Calculated properties

| Formula | Symmetry | Case | Theory | Remark | Result |
|---|---|---|---|---|---|
| V5Mo | Cmmm | - | PET-OMat-S (machine-learned potential) | - | E_form -0.04 eV atom⁻¹ |
| Au2 Ba1 Ga1 Si1 (100) | P4/nmm | d_slab = 9.1 Å | r²SCAN+SOC | doubtful | electronic density of states near the Fermi level (within about 0.2 eV) 0.517 states/eV per atom |